Computed values

We ran HSE06 ΔSCF on r2SCAN+rVV10 geometries on an O atom (in C4H10O3P; bonded to P; accepting 2 H bonds from O) of reacted BuPO3H2 (split into C4H10O3P (on Hf) and H (on O)) on amorphous HfO2 with a surface OH density of 6.7 nm⁻² (adsorption density 0.42 nm⁻²) (remark: its lab check passed, but had no case like this; one small patch, and a learned potential made the glass; other products may be lower) and found that its core-level O 1s binding energy (from the vacuum level of the adsorbate-free surface, calibrated to one measured line) is 535.41 eV and its core-level O 1s binding-energy shift (relative to the substrate's own line) is 1.06 eV.